Calculated properties

OH-terminated amorphous HfO2 (6.7 OH nm⁻²), band of the bend of OH bonded to two Hf (the 4th highest in wavenumber of 5 such; 2 modes per cell), 1.2 nm² per periodic cell by PBEsol (remark: not checked against measurements; one small patch, and a learned potential made the glass; rough, from few k-points) -> infrared intensity per cell, sum of the two in-plane polarizations 300 km/mol